Computed values

| Formula | Symmetry | Theory | Mixing energy relative to ZrRhAs and ZrRhP in the F-43m structure [meV per atom] |
|---|---|---|---|
| Zr2Rh2AsP | P-4m2 | PET-MAD-S 1.6 (machine-learned potential) | 4.728 |